First-principles data

[PBEsol] Ta in Im-3m, random distribution of Pd on the Ta sublattice, defect-to-lattice-site ratio 12.0:100: shortest Pd–Pd distance = 2.79 angstrom, d_min(Pd–Ta) = 2.71 angstrom, shortest Ta–Ta distance = 2.73 angstrom